At the r²SCAN level, Sb_i diffusion in Ti5Si3 in P6_3/mcm shows a magnetic moment of Sb in the lowest-energy state of 0 Bohr magnetons, a ground-state relaxation volume of 21.5 Å³, a shortest Sb-Ti distance in the lowest-energy state of 2.69 Å and a shortest Sb-Si distance in the lowest-energy state of 3.04 Å.